freestanding ZrO2 membrane with (-111) faces and 6 cation layers, derived from the monoclinic P21/c polymorph, bare, doped with 1 Al for Zr and 1 interstitial H per 44 Å² cell, dopants in the second cation layer
functional: one-shot HSE06 on r²SCAN+rVV10 orbitals and geometries
remark: the same calculation in r2SCAN+rVV10 missed its lab check
dopant segregation energy referenced to the central layers of the film (negative values favour segregation): -0.226 eV per Al